Simulation summary

With PBEsol, we obtain for Ag (Fm-3m) (+0.75% biaxial strain in the (001) plane) a distance from Ag to its farthest first-shell neighbor of 2.887 angstrom.